r²SCAN+rVV10 predicts that polar orthorhombic (Pca21) Hf₀.₅Zr₀.₅O₂ ((101) growth plane, +3% biaxial strain, disorder represented by a single quasi-random Hf₁₆Zr₁₆O₆₄ supercell) has a theoretical density of 7.992 g/cm3 and an effective frequency of the polar lattice vibrations of 269 cm-1. GGA-PBEsol gives silicon atoms randomly occupying ruthenium lattice sites in Ru₂Si [Pnma, #62] (c = 6.2/100 per lattice site, or 9% relative to Ru sites only) a calculated density of 9.27 g/cm3 and a ΔV/V0 vs. the defect-free crystal with equal site count (uncertainty ≥ 0.5 percentage points) of 0.5 %. r²SCAN+rVV10 gives tetragonal P42/nmc HfO₂ with Gd substituting 6.25% of the cation sites and charge-compensating vacancies on 1.56% of the O sites (in-plane lattice fixed to the polar phase's (111) plane at -3% biaxial strain, most stable orientation of this phase, one Hf₃₀Gd₂O₆₃ special quasirandom structure) (remark: the tetragonal cell is distorted, and is tetragonal only on average) a theoretical density of 10.149 g/cm3 and an effective frequency of the polar lattice vibrations of 274 cm-1. r²SCAN+rVV10 gives wurtzite AlN co-doped with Ga (16.7% of cation sites) and Gd (16.7% of cation sites) (no applied stress, one SQS realization with cell contents Al₃₂Ga₈Gd₈N₄₈) a theoretical density of 4.964 g/cm3, an effective polar phonon wavenumber perpendicular to c of 569 cm-1 and an ω_eff,∥ of the polar phonons (∥ c) of 509 cm-1.